First-principles data

Crystal	Space group	Method	Remark	Mixing energy relative to Cd2Hg3STe4 and Zn2Hg3STe4 in the R3m structure [meV atom⁻¹]
ordered Zn0.3Cd0.1Hg0.6S0.2Te0.8	Cm, monoclinic	DFT (PBEsol)	doubtful: the cell and its end members may not have kept one structure	-12.18